DFT results

Task: estimate the LAK on r²SCAN geometries result for an O atom (bonded to 1 In and 2 Ga; 3.86 Å from the defect) at an O vacancy (charge +2; the missing O was bonded to 1 In and 2 Ga; nearest metals Ga at 2.1 Å, In at 2.2 Å, Ga at 2.4 Å, Zn at 3.0 Å and Ga at 3.0 Å) in amorphous InGaZnO4 cooled from the melt at 270 K/ps (remark: such values missed their lab check; a learned potential made the glass; includes a lasting rearrangement of the glass).
Answer: nuclear quadrupole coupling constant C_Q of ¹⁷O 4.50 MHz

Task: estimate the DFT (r2SCAN) result for an O atom (bonded to 3 In and 1 Ga at 1.90 to 2.32 Å) in amorphous In-Ga-O with In:Ga = 3:1 (undefected host, quenched structure no. 3) (remark: such values missed their lab check; a learned potential made the glass).
Answer: nuclear quadrupole coupling constant C_Q of ¹⁷O -2.16 MHz and asymmetry parameter of the nuclear quadrupole interaction 0.71

Task: estimate the DFT (r2SCAN) result for an O atom (bonded to 1 In and 3 Zn at 1.89 to 2.38 Å) in amorphous multicomponent oxide with In, Ga and Zn cations in a mole ratio of 1:1:4 (undefected host, quenched structure no. 1) (remark: such values missed their lab check; a learned potential made the glass).
Answer: nuclear quadrupole coupling constant C_Q of ¹⁷O 2.51 MHz and asymmetry parameter of the nuclear quadrupole interaction 0.23

Q: What does HSE06 on r²SCAN geometries give for an O atom (bonded to 1 In, 1 Ga and 2 Zn; 3.58 Å from the defect) at an O vacancy (charge 0; the missing O was bonded to 3 In and 1 Zn; nearest metals In at 1.9 Å, In at 2.0 Å, In at 2.4 Å, Zn at 2.7 Å and Ga at 3.6 Å) in amorphous In-Ga-Zn oxide (In:Ga:Zn = 4:1:1) (remark: such values missed their lab check; a learned potential made the glass; it may ionize in a larger cell)?
A: The nuclear quadrupole coupling constant C_Q of ¹⁷O is -3.22 MHz.

Task: estimate the DFT (r2SCAN) result for an O atom (bonded to 1 In and 3 Zn at 1.93 to 2.26 Å) in amorphous In-Zn-O with In:Zn = 1:3 (undefected host, quenched structure no. 3) (remark: such values missed their lab check; a learned potential made the glass).
Answer: nuclear quadrupole coupling constant C_Q of ¹⁷O -2.21 MHz and asymmetry parameter of the nuclear quadrupole interaction 0.16

Task: estimate the DFT (r2SCAN) result for an O atom (bonded to 2 Ga and 1 Zn at 1.82 to 1.96 Å) in amorphous Ga-Zn-O with Ga:Zn = 2:1 (undefected host, quenched structure no. 2) (remark: such values missed their lab check; a learned potential made the glass).
Answer: nuclear quadrupole coupling constant C_Q of ¹⁷O 5.12 MHz and asymmetry parameter of the nuclear quadrupole interaction 0.87

Task: estimate the HSE06 on r²SCAN geometries result for an O atom (neighbours Ga at 1.80 Å (which has 4 O), Ga at 1.86 Å (4 O), Zn at 1.96 Å (4 O); 3.42 Å from the defect) at interstitial H (charge -1; as H on metal; nearest metals Zn at 1.7 Å, Zn at 1.8 Å, Ga at 2.2 Å, Zn at 2.9 Å and Zn at 3.1 Å) in amorphous multicomponent oxide with In, Ga and Zn cations in a mole ratio of 1:1:2 (remark: such values missed their lab check; a learned potential made the glass; usually not the lowest form at this charge; includes a lasting rearrangement of the glass).
Answer: nuclear quadrupole coupling constant C_Q of ¹⁷O 4.52 MHz and asymmetry parameter of the nuclear quadrupole interaction 0.88

Task: estimate the r²SCAN with semicore states result for an O atom (bonded to 1 In, 1 Ga and 2 Zn at 1.84 to 2.62 Å) in amorphous multicomponent oxide with In, Ga and Zn cations in a mole ratio of 1:3:2 (undefected host, quenched structure no. 5) (remark: such values missed their lab check; a learned potential made the glass).
Answer: nuclear quadrupole coupling constant C_Q of ¹⁷O -2.81 MHz

Q: What does LAK on r²SCAN geometries give for an O atom (bonded to 1 In and 2 Ga at 1.85 to 2.15 Å) in amorphous multicomponent oxide with In, Ga and Zn cations in a mole ratio of 2:1:1 (undefected host, quenched structure no. 5) (remark: such values missed their lab check; a learned potential made the glass)?
A: The nuclear quadrupole coupling constant C_Q of ¹⁷O is 5.67 MHz.

Task: estimate the HSE06 on r²SCAN geometries result for an O atom (bonded to 1 In and 3 Zn; 3.81 Å from the defect) at an O vacancy holding one H (charge -1; as H on metal; the missing O was bonded to 2 In and 2 Zn; nearest metals In at 2.2 Å, In at 2.2 Å, Zn at 2.5 Å, Zn at 2.9 Å and Zn at 3.0 Å) in amorphous multicomponent oxide with In, Ga and Zn cations in a mole ratio of 2:1:2 (remark: such values missed their lab check; a learned potential made the glass; it may ionize in a larger cell; metals trap two of the electrons, and in HSE06 such forms are almost never as stable as charge +1; includes a lasting rearrangement of the glass).
Answer: nuclear quadrupole coupling constant C_Q of ¹⁷O 1.35 MHz

Task: estimate the DFT (r2SCAN) result for an O atom (bonded to 1 In and 2 Ga; 3.81 Å from the defect) at an O vacancy holding one H (charge -1; as H on metal; the missing O was bonded to 3 In; nearest metals In at 1.7 Å, In at 2.1 Å, In at 2.3 Å, Ga at 3.0 Å and Zn at 3.1 Å) in amorphous multicomponent oxide with In, Ga and Zn cations in a mole ratio of 4:2:3 (remark: such values missed their lab check; a learned potential made the glass; it may ionize in a larger cell; metals trap two of the electrons, and in HSE06 such forms are almost never as stable as charge +1).
Answer: nuclear quadrupole coupling constant C_Q of ¹⁷O 5.09 MHz and asymmetry parameter of the nuclear quadrupole interaction 0.37

Q: What does DFT (r2SCAN) give for an O atom (bonded to 3 In and 1 Ga; 3.30 Å from the defect) at an O vacancy holding one H (charge +1; as H on metal; the missing O was bonded to 1 In and 2 Ga; nearest metals Ga at 1.8 Å, Ga at 2.2 Å, In at 2.5 Å, Ga at 2.8 Å and In at 3.6 Å) in amorphous In-Ga-O with In:Ga = 1:1 (remark: such values missed their lab check; a learned potential made the glass)?
A: The nuclear quadrupole coupling constant C_Q of ¹⁷O is 3.22 MHz and the asymmetry parameter of the nuclear quadrupole interaction is 0.69.

Task: estimate the LAK on r²SCAN geometries result for an O atom (bonded to 1 Ga and 3 Zn; 3.98 Å from the defect) at interstitial H (charge -1; as a hydroxyl; nearest metals Ga at 2.4 Å, Zn at 2.6 Å, In at 2.7 Å, In at 2.7 Å and Zn at 3.0 Å) in amorphous In-Ga-Zn oxide (In:Ga:Zn = 1:3:6) (remark: such values missed their lab check; a learned potential made the glass; metals trap two of the electrons, and in HSE06 such forms are almost never as stable as charge +1).
Answer: nuclear quadrupole coupling constant C_Q of ¹⁷O -2.31 MHz

Q: What does DFT (r2SCAN) give for an O atom (bonded to 1 In and 2 Ga; 2.62 Å from the defect) at interstitial H (charge +1; as a hydroxyl; nearest metals Ga at 2.4 Å, Zn at 2.5 Å, Ga at 2.5 Å, Ga at 2.8 Å and In at 2.9 Å) in amorphous In-Ga-Zn oxide (In:Ga:Zn = 2:2:1) (remark: such values missed their lab check; a learned potential made the glass; includes a lasting rearrangement of the glass)?
A: The nuclear quadrupole coupling constant C_Q of ¹⁷O is 5.04 MHz and the asymmetry parameter of the nuclear quadrupole interaction is 0.07.

Task: estimate the HSE06 on r²SCAN geometries result for an O atom (bonded to 1 In, 1 Ga and 2 Zn; to 3 Zn without the defect; 2.38 Å from the defect) at interstitial H (charge -1; as H on metal; nearest metals Zn at 1.6 Å, Zn at 1.9 Å, Zn at 2.8 Å, Zn at 3.0 Å and In at 3.1 Å) in amorphous multicomponent oxide with In, Ga and Zn cations in a mole ratio of 2:1:3 (remark: such values missed their lab check; a learned potential made the glass; the structure isn't a minimum in HSE06; usually not the lowest form at this charge).
Answer: nuclear quadrupole coupling constant C_Q of ¹⁷O -3.12 MHz

Q: What does r²SCAN with semicore states give for an O atom (bonded to 2 Ga and 1 Zn at 1.82 to 1.98 Å) (the higher in coupling of 2 such) in amorphous Ga-Zn-O with Ga:Zn = 1:2 (undefected host, quenched structure no. 1) (remark: such values missed their lab check; a learned potential made the glass)?
A: The nuclear quadrupole coupling constant C_Q of ¹⁷O is 6.07 MHz.